compound	space group	system	functional	work function [eV]
Sc2Ni2Pb(010)	Cmmm	no spin	r2SCAN meta-GGA	4.61
ZrTaN(210)	P4/nmm	-	DFT (PBEsol)	3.43
Cu2Sb-type manganese aluminum germanide(110)	-	-	r2SCAN meta-GGA	4.10
Mg2Rh3Si(21-31)	R-3m	-	r2SCAN meta-GGA	3.89
Fe7Al12	P-1	(1-11) surface	DFT (PBEsol)	4.33
Y2Ir2Si(101)	C2/c	-	r2SCAN meta-GGA	3.63
TiReSi	P-62m	(10-10) surface	r2SCAN meta-GGA	4.44
Mn3Ga4(11-2)	C2/m	-	r2SCAN meta-GGA	4.36